At the r2SCAN+rVV10 level, TlRhNpSe3 (Cmcm) shows a main component Vzz of the EFG tensor at Tl of -10.3 ×10²¹ V/m², an asymmetry parameter of the electric field gradient at Tl of 0.45, a main component Vzz of the EFG tensor at Rh of 9.13 ×10²¹ V/m² and an asymmetry parameter of the electric field gradient at Rh of 0.76. According to r2SCAN+SOC, Cr1 N1 (#59) has a magnetocrystalline anisotropy constant of 0.48 MJ/m³ and a magneto-crystalline anisotropy energy E_MCA of 0.068 meV per magnetic atom. According to r2SCAN, Ti1 W1 (#139) has a width of the hyperbolic region of 0.00 eV. At the r2SCAN+SOC level, ScCoGa (P63/mmc) shows a Ga orbital magnetic moment (spin quantization axis along c) of 0.001 Bohr magnetons, an orbital moment μL of Sc with magnetisation parallel to [120] of -0.007 Bohr magnetons and an orbital moment μL of Ga with magnetisation parallel to [120] of 0.002 Bohr magnetons. At the r2SCAN level, Au6 Cu1 Pt2 (#12) shows a main component Vzz of the EFG tensor at Pt of -2.45 ×10²¹ V/m² and an asymmetry parameter of the electric field gradient at Pt of 0.76. According to r2SCAN+rVV10, Ag1 Ga1 Te3 Zn1 (#8) has an rms displacement of Ga along the a axis at 298 K of 0.116 angstrom, an rms vibrational amplitude of Ga in the b direction at 298 K of 0.123 angstrom, a r.m.s. amplitude of thermal vibration of Ga along the c-axis at T = 298 K of 0.124 angstrom, an rms displacement of Te along the a axis at 298 K of 0.116 angstrom, an rms vibrational amplitude of Te in the b direction at 298 K of 0.126 angstrom and a r.m.s. amplitude of thermal vibration of Te along the c-axis at T = 298 K of 0.119 angstrom. At the r2SCAN+SOC level, Cu1 Fe4 Zn4 (#139) shows a Fe orbital magnetic moment (spin quantization axis along c) of 0.046 Bohr magnetons and an orbital moment of Fe for a-axis magnetisation of 0.055 Bohr magnetons. At the r2SCAN+U+rVV10 level, K2NiBr2Cl2 (Fmmm) shows a theoretical bandgap of 1.76 eV.